Formula	Symmetry	System	Functional	Remark	Overall reaction energy per atom removed [eV]
fivefold site on the (01-12) surface of GaF3	-	reaction Ga* + 3 F* + HCOOH(g) → Ga vacancy + GaF2(HCOO)(g) + HF(g) at a top Ga atom (originally bonded to 5 F), surface area of 2.01 nm² per cell	rev-vdW-DF2//r2SCAN+rVV10	r2SCAN+rVV10 missed its lab check on which materials etch	3.35
fivefold-coordinated site on the α-AlF3 (01-12) surface	-	reaction Al* + 3 F* + 3 Sn(acac)2(g) → Al vacancy + Al(acac)3(g) + 3 SnF(acac)(g) at a top Al atom (originally bonded to 5 F), surface area of 1.92 nm² per cell	r2SCAN+rVV10	this method missed its lab check on which materials etch	3.79
m-HfO2(-111) fluorinated to 18.3 F per nm²	-	reaction Hf* + 4 F* + 4 HCl(g) → Hf vacancy + HfCl4(g) + 4 HF(g) at a top Hf atom (originally bonded to already come out onto the surface, 6.3 Å from its site, and has 6 F), rebuilt surface structure, A_cell = 1.31 nm²	ωB97M-V//r2SCAN+rVV10	r2SCAN+rVV10 missed its lab check on which materials etch; the surface has many rebuilt forms, and lower ones may exist; the surface is metastable, as it has a lower form	3.70
a-HfO2 with 6.7 F/nm²	-	reaction Hf* + 4 F* + 3 Hhfac(g) → Hf vacancy + HfF(hfac)3(g) + 3 HF(g) at a top Hf atom (originally bonded to 5 F and 1 O), surface area of 1.19 nm² per cell	HSE06-D3(BJ)//r2SCAN+rVV10	r2SCAN+rVV10 missed its lab check on which materials etch; one patch of a glass that a learned potential made; the surface is metastable, as it has a lower form	3.52
ZnO (bulk)	P63mc	etch reaction ZnO(s) + 2 HCOOH(g) → Zn(HCOO)2(g) + H2O(g)	HSE06-D3(BJ)//r2SCAN+rVV10	only r2SCAN+rVV10 has a lab check's verdict	0.93
HfF4 (bulk)	C2/c	etch reaction HfF4(s) + 4 HCOOH(g) → Hf(HCOO)4(g) + 4 HF(g)	r2SCAN+rVV10	-	3.32
bare α-Al2O3(0001)	-	reaction Al* + 3 HCl(g) + 2 NH3(g) → Al vacancy holding 3 H + AlCl3(NH3)2(g) at a top Al atom (originally bonded to 3 O), 1.37 nm² cell	rev-vdW-DF2//r2SCAN+rVV10	not checked against measurements	-3.66
amorphous HfF4 model	-	reaction Hf* + 4 F* + 2 CH4(g) → Hf vacancy + HfF2(CH3)2(g) + 2 HF(g) at a top Hf atom (originally bonded to 6 F), surface area of 1.39 nm² per cell	r2SCAN+rVV10	this method missed its lab check on which materials etch; one site of one small amorphous model	7.70
bare MgO(100) surface	-	reaction Mg* + 2 HCl(g) + TMEDA(g) → Mg vacancy holding 2 H + MgCl2(TMEDA)(g) (TMEDA = tetramethylethylenediamine) at a top Mg atom (originally bonded to 5 O), surface area of 1.41 nm² per cell	HSE06-D3(BJ)//r2SCAN+rVV10	not checked against measurements	-1.09
fluorinated (010)-oriented beta-phase Ga2O3, fluorine areal density 11.6×10¹⁴ cm⁻²	-	reaction Ga* + 3 F* + N2H4(g) → Ga vacancy + GaF3(N2H4)(g) at a top Ga atom (originally bonded to 3 F and 2 O), surface area of 1.37 nm² per cell	r2SCAN+rVV10	not checked against measurements; the surface is metastable, as it has a lower form	3.18
ScF3(100) at its fivefold site	-	reaction Sc* + 3 F* + 3 CH3OH(g) → Sc vacancy + Sc(OCH3)3(g) + 3 HF(g) at a top Sc atom (originally bonded to 5 F), 1.62 nm² cell	rev-vdW-DF2//r2SCAN+rVV10	r2SCAN+rVV10 missed its lab check on which materials etch; the vacancy's form may be peculiar to r2SCAN+rVV10	6.58
MgCl2 (bulk)	R-3m	etch reaction MgCl2(s) + 2 C2H6(g) → Mg(C2H5)2(g) + 2 HCl(g)	r2SCAN+rVV10	-	7.75
InF3 (bulk)	R-3c	etch reaction InF3(s) + 2 HCOOH(g) → InF(HCOO)2(g) + 2 HF(g)	RPBE//r2SCAN+rVV10	only r2SCAN+rVV10 has a lab check's verdict	1.25
fluorinated (111) surface of cubic bixbyite In2O3, 3.4 F atoms/nm²	-	reaction In* + 3 F* + 3 CH4(g) → In vacancy + In(CH3)3(g) + 3 HF(g) at a top In atom (originally bonded to 3 O and 3 F), surface area of 1.78 nm² per cell	RPBE//r2SCAN+rVV10	r2SCAN+rVV10 missed its lab check on which materials etch	6.51
NiCl2(10-14)	-	reaction Ni* + 2 Cl* + PMe3(g) → Ni vacancy + NiCl2(PMe3)(g) at a top Ni atom (originally bonded to 5 Cl), 1.44 nm² cell	HSE06-D3(BJ)//r2SCAN+rVV10	not checked against measurements; a structure isn't fully relaxed; another spin state is close in energy	1.89
LaF3 (bulk)	P-3c1	etch reaction LaF3(s) + 2 HCOOH(g) → LaF(HCOO)2(g) + 2 HF(g)	ωB97M-V//r2SCAN+rVV10	only r2SCAN+rVV10 has a lab check's verdict	4.39